DFT results

When layered hexagonal (held flat) Al0.75Sc0.25N with Zn on 8.33% of the cation sites and Ti on 8.33% of the cation sites (stress-free, one quasi-random Al28Sc12Ti4Zn4N48 cell) is calculated with r2SCAN (remark: not checked against measurements), the a lattice parameter is 3.422 Å and the c-axis length is 4.311 Å.
We ran HSE06 at r²SCAN's lattice on Si on Al's site next to Zn on Al's site in α-Al2O3 in R-3c (charge +1, C1 symmetry, atom: the defect's Si, with 6 O as neighbours) and found that its ω$_{E}$ (stiffest axis, all other atoms clamped) is 562 cm-1.
When the aqueous cleavage of the P-O bond of PO(OH)2-OSi(OH)3 (a cluster model of phosphosilicate glass) by water (3 further explicit waters, in pure water, associative path) is calculated with ωB97M-V/SMD//B3LYP-D4 (remark: this method missed its lab check), the Gibbs free energy of the product complex relative to the separated reactants at 25 °C is -13.2 kJ/mol.
We ran RPBE//r²SCAN+rVV10 on the reaction Zr(PEt3)* + 4 F* → Zr vacancy + ZrF4(PEt3)(g) at a top Zr atom (originally bonded to 6 F) on β-ZrF$_{4}$ (100) surface (periodic surface cell, 1.54 nm² in area) (remark: not checked against measurements) and found that its desorption energy of the etching product is 0.43 eV.